{"compound": "substitutional fluorine impurity (F_O) in amorphous In-Ga-Zn-O of composition In:Ga:Zn = 2:1:3", "system": "on a fourfold O site with Zn (1.98, 2.08 Å) and In (2.17, 2.22 Å) neighbors in the pristine host, Fermi energy at the conduction band edge, with respect to ½F2 and ½O2", "method": "HISS", "remark": "a learned potential made the glass; not checked against measurements; one site in one model; in a larger cell the conduction band may take its electrons", "E_form, charge state -1 [eV]": 1.25}
{"compound": "SiI3 on the (111) surface of molybdenum", "method": "r²SCAN+rVV10//rev-vdW-DF2", "remark": "the same calculation in rev-vdW-DF2 missed its lab check; some starts fell apart, so it may be short-lived", "formation energy w.r.t. HI(g) + SiH4(g) + H2(g) [eV]": -5.89}
{"compound": "V_O near the a-Al2O3/a-InGa3Zn2O8 interface", "system": "0.4 Å into the amorphous Al2O3 from interface 2, at a site bonded to 2 Al + 1 Ga + 1 In, Fermi level at the VBM of amorphous InGa3Zn2O8, against O2 molecules", "method": "r²SCAN", "remark": "one site in one model; includes a wider rearrangement of the stack; not converged with the cell's size; a lower structure may be missing; not checked against measurements", "E_form(q = +2) [eV]": 0.50}
{"compound": "Ru(CH2C(CH)CH2)(CO)3 adsorbed on Ru(0001) precovered with 12.6 O per nm²", "system": "in-plane cell area 1.59 nm²", "method": "optB88-vdW//rev-vdW-DF2", "remark": "the same calculation in rev-vdW-DF2 missed its lab check on clean surfaces", "energy of formation from Ru(s), CH4(g), H2O(g) and H2(g) [eV]": 10.47}
{"compound": "CHC(CF3)O on the (211) surface of rhodium", "method": "rev-vdW-DF2", "remark": "this method missed its lab check", "formation energy w.r.t. CH4(g) + H2O(g) + HF(g) + H2(g) [eV]": 4.57}
{"compound": "Al(C2H5)Cl* on Al-terminated Al3Ta(110)", "method": "r²SCAN+rVV10//rev-vdW-DF2", "remark": "the same calculation in rev-vdW-DF2 missed its lab check", "energy of formation from Al(s), CH4(g), HCl(g) and H2(g) [eV]": -0.69}
{"compound": "AlHI on the (111) surface of copper", "method": "optB88-vdW//rev-vdW-DF2", "remark": "the same calculation in rev-vdW-DF2 missed its lab check; an adsorbate has partly split", "formation energy from bulk Al and gaseous HI [eV]": -2.02}
{"compound": "Cl interstitial in amorphous InGaZnO4 (cooling rate 270 K/ps)", "system": "at a site where it rests at charge -1 as a chloride ion, with Cl bonded to Zn at 2.39 Å, In at 2.53 Å, Ga at 2.57 Å, Fermi level at the conduction band minimum, against ½Cl2", "method": "HSE", "remark": "a learned potential made the glass; not checked against measurements; one site in one model; includes a lasting rearrangement of the glass", "E_form, charge state -1 [eV]": -1.07}
{"compound": "SiH2Cl* on Si-terminated tetragonal MoSi2(112) with O* preadsorbed at 12.1 nm⁻²", "system": "in-plane cell area 1.24 nm²", "method": "RPBE//rev-vdW-DF2", "remark": "the same calculation in rev-vdW-DF2 missed its lab check on clean surfaces; the surface itself rearranges; the layer has a lower arrangement that the search missed; may include a further rebuilding of the surface", "formation energy w.r.t. SiH4(g) + HCl(g) + H2(g) [eV]": -0.33}
{"compound": "substitutional fluorine impurity (F_O) in amorphous In-Ga-Zn-O of composition In:Ga:Zn = 4:1:1", "system": "fourfold O site in the pristine host with Zn at 2.02 Å and In at 2.16, 2.16 and 2.39 Å, E_F = E_C, ½F2 and ½O2 as references", "method": "HSE", "remark": "a learned potential made the glass; not checked against measurements; one site in one model; in a larger cell the conduction band may take its electrons", "E_form, charge state -1 [eV]": 0.31}
{"compound": "Co(PF3)3* on Si-terminated CoSi2(111)", "method": "RPBE//rev-vdW-DF2", "remark": "the same calculation in rev-vdW-DF2 missed its lab check", "energy of formation from Co(s), HF(g), PH3(g) and H2(g) [eV]": -4.08}
{"compound": "SiI adsorbed on Si-terminated tetragonal WSi2(112)", "method": "optB88-vdW//rev-vdW-DF2", "remark": "the same calculation in rev-vdW-DF2 missed its lab check", "formation energy w.r.t. SiH4(g) + HI(g) + H2(g) [eV]": -1.20}
{"compound": "MoNBr3 adsorbed on Mo/N-terminated β-Mo2N(001)", "method": "rev-vdW-DF2", "remark": "this method missed its lab check", "energy of formation from Mo(s), HBr(g), NH3(g) and H2(g) [eV]": -5.42}
{"compound": "NH adsorbed on Si-terminated Mo3Si(110)", "method": "optB88-vdW//rev-vdW-DF2", "remark": "the same calculation in rev-vdW-DF2 missed its lab check", "formation energy referenced to gas-phase NH3 and H2 [eV]": -0.42}
{"compound": "interstitial chlorine in amorphous indium zinc oxide (In:Zn = 2:1)", "system": "three-coordinate chloride site when q = -1, r(Zn–Cl) = 2.61 Å, r(In–Cl) = 2.69 and 2.91 Å, E_C − E_F = 0, ½Cl2 reference state", "method": "HISS", "remark": "a learned potential made the glass; not checked against measurements; one site in one model", "E_form, charge state -1 [eV]": -1.13}
{"compound": "Ni(Me-amd) adsorbed on Al/Ni-terminated NiAl(110)", "system": "Me-amd: N,N'-dimethylacetamidinate", "method": "r²SCAN+rVV10//rev-vdW-DF2", "remark": "the same calculation in rev-vdW-DF2 missed its lab check", "energy of formation from Ni(s), CH4(g), NH3(g) and H2(g) [eV]": 4.58}
{"compound": "V_O near the a-Al2O3/a-InGaZn4O7 interface", "system": "3.0 Å deep in a-Al2O3 from interface 1, bonded to 3 Al, for E_F at the valence band edge of a-InGaZn4O7 and O2 molecules as the reservoir", "method": "HSE", "remark": "one site in one model; the defect moves or rebonds away from this site; not converged with the cell's size; a lower structure may be missing; not checked against measurements", "E_form(q = +2) [eV]": -0.76}
{"compound": "CCCC on the (111) surface of iridium", "method": "RPBE//rev-vdW-DF2", "remark": "the same calculation in rev-vdW-DF2 missed its lab check", "formation energy referenced to gas-phase CH4 and H2 [eV]": 8.60}
{"compound": "cyclo[C(CH3)(SiCl)CHCHCHCH] adsorbed on Si-terminated PtSi(011) (axes b < a < c)", "method": "RPBE//rev-vdW-DF2", "remark": "the same calculation in rev-vdW-DF2 missed its lab check; the surface itself rearranges", "formation energy w.r.t. CH4(g) + SiH4(g) + HCl(g) + H2(g) [eV]": 6.22}
{"compound": "O-site F in amorphous In-Zn mixed oxide ([In]:[Zn] = 1:1)", "system": "oxygen position formerly bound to zinc at 1.97, 1.98 and 2.02 Å and indium at 2.21 Å, Fermi level at the bottom of the conduction band, relative to half a molecule each of F2 and O2", "method": "DD-PBE0", "remark": "a learned potential made the glass; not checked against measurements; one site in one model", "E_form, charge state +1 [eV]": -1.29}
{"compound": "CH3CH(CH2)NCHCNC(CH2)CH2 adsorbed on Ni-terminated δ-Ni2Si(100) (axes b < a < c)", "method": "optB88-vdW//rev-vdW-DF2", "remark": "the same calculation in rev-vdW-DF2 missed its lab check", "formation energy w.r.t. CH4(g) + NH3(g) + H2(g) [eV]": 8.38}
{"compound": "Al(N(CH3)3) adsorbed on Co(0001)", "method": "optB88-vdW//rev-vdW-DF2", "remark": "the same calculation in rev-vdW-DF2 missed its lab check", "energy of formation from Al(s), CH4(g), NH3(g) and H2(g) [eV]": 0.77}
{"compound": "interstitial fluorine in amorphous indium gallium oxide (In:Ga = 1:1)", "system": "site of a twofold-coordinated fluoride anion at charge -1, F–Ga distances of 1.94 and 1.97 Å, Fermi energy at the conduction band edge, with respect to ½F2", "method": "HSE", "remark": "a learned potential made the glass; not checked against measurements; one site in one model", "E_form, charge state -1 [eV]": -2.88}
{"compound": "Al(C2H5)2Cp adsorbed on Al/Sc-terminated Al3Sc(111)", "method": "optB88-vdW//rev-vdW-DF2", "remark": "the same calculation in rev-vdW-DF2 missed its lab check", "formation energy (against Al(C2H5)2Cp(g)) [eV]": -1.53, "formation energy E_f with respect to solid aluminum and gaseous CH4 and H2 [eV]": 6.88}
{"compound": "N_O defect in amorphous In2O3", "system": "O site whose first shell was In at 2.06, 2.08, 2.19 and 2.24 Å, electron chemical potential at the CBM, atomic chemical potentials set by ½N2 and ½O2", "method": "HSE", "remark": "a learned potential made the glass; not checked against measurements, and a related check on crystals missed; a single hole may be bound too weakly; one site in one model", "E_form, charge state 0 [eV]": 5.17}
{"compound": "SiH2F adsorbate on Ru/Si-terminated RuSi(110) in the CsCl structure", "method": "RPBE//rev-vdW-DF2", "remark": "the same calculation in rev-vdW-DF2 missed its lab check", "formation energy w.r.t. HF(g) + SiH4(g) + H2(g) [eV]": -1.86}
{"compound": "O vacancy near the monoclinic-HfO2(001)/amorphous-SiO2 interface", "system": "1.9 Å into the amorphous SiO2 from interface 2, at a site bonded to 2 Si, Fermi level at the VBM of monoclinic HfO2, against O2 molecules", "method": "r²SCAN", "remark": "one site in one model; not checked against measurements", "E_form(q = +1) [eV]": 4.89, "E_form(q = 0) [eV]": 5.32}
{"compound": "N on O's site in amorphous In-Ga-Zn oxide (In:Ga:Zn = 1:2:1)", "system": "at an O site originally bonded to Ga at 1.84 Å, Zn at 1.92 Å, In at 2.10 Å, Fermi level at the conduction band minimum, against ½N2 and ½O2", "method": "HSE", "remark": "a learned potential made the glass; not checked against measurements, and a related check on crystals missed; one site in one model", "E_form, charge state +1 [eV]": 6.08}
{"compound": "an O vacancy in amorphous In-Zn oxide (In:Zn = 1:2)", "system": "mean over sites, Fermi level at the conduction band minimum, against ½O2", "method": "HSE", "remark": "a learned potential made the glass; not checked against measurements; some of its traps are shallow in r2SCAN, and may ionise in a larger cell", "E_form, charge state 0 [eV]": 3.15}
{"compound": "Ni(CO)2 adsorbed on Ni/Si-terminated NiSi(010) (axes b < a < c)", "method": "r²SCAN+rVV10//rev-vdW-DF2", "remark": "the same calculation in rev-vdW-DF2 missed its lab check", "energy of formation from Ni(s), CH4(g), H2O(g) and H2(g) [eV]": 2.79}
{"compound": "N on O's site in amorphous In-Zn oxide (In:Zn = 5:1)", "system": "at an O site originally bonded to Zn at 1.93 Å, In at 2.10 Å, In at 2.14 Å, Fermi level at the conduction band minimum, against ½N2 and ½O2", "method": "r²SCAN", "remark": "a learned potential made the glass; not checked against measurements, and a related check on crystals missed; one site in one model", "E_form, charge state +1 [eV]": 4.39}
{"compound": "substitutional fluorine impurity (F_O) in amorphous In-Ga-Zn-O of composition In:Ga:Zn = 2:2:1", "system": "at an O site originally bonded to In at 2.12 Å, Zn at 2.13 Å, In at 2.19 Å, In at 2.25 Å, Fermi level at the conduction band minimum, against ½F2 and ½O2", "method": "HSE", "remark": "a learned potential made the glass; not checked against measurements; one site in one model; includes a lasting rearrangement of the glass", "E_form, charge state -1 [eV]": 0.40}